Computed values

| compound | space group | case | functional | remark | log₁₀ cv for 50% F trapping at 100 °C (cv in vacancies per host atom) | log₁₀ cv for 50% F trapping at 400 °C (cv in vacancies per host atom) | log₁₀ cv for 50% F trapping at 800 °C (cv in vacancies per host atom) |
|---|---|---|---|---|---|---|---|
| iridium monosilicide | Pnma | F trapped at a vacancy of Si | r2SCAN | not checked against measurements | -30.6 | -17.3 | -11.1 |
| NbN | P-6m2 | F trapped at a vacancy of N | RPBE on rescaled r2SCAN geometries | not checked against measurements | -48.9 | -27.4 | -17.5 |
| Os | P63/mmc | F trapped at a vacancy | r2SCAN+rVV10 on rescaled r2SCAN geometries | not checked against measurements | -74.4 | -41.5 | -26.3 |
| nickel disilicide | Fm-3m | F trapped at a vacancy of Ni | r2SCAN+rVV10 on rescaled r2SCAN geometries | not checked against measurements | -11.9 | -7.3 | -5.1 |